Crystal, Space group, Theory, Remark, Highest-frequency Γ mode without LO–TO splitting [cm-1]
CdZn4Se4Te, R3m, GAM, without LO-TO splitting, 207